Computed values

Calculations on a C atom (in C2H6In; bonded to 3 H and In; one of 2 alike) of the adsorbed product of the step O-H* + InMe3 → O-InMe2* + CH4 on GaAs(110), with one OH on each top Ga and one H on each top As (coverage 0.74 per nm²) with r2SCAN ΔSCF on r2SCAN+rVV10 geometries (remark: its lab check passed, but had no case like this; the surface is metastable, as it has a lower form; the product may have lower forms) yield a C 1s binding energy (referenced to the vacuum level of the adsorbate-free surface, calibrated to one measured line) of 288.22 eV.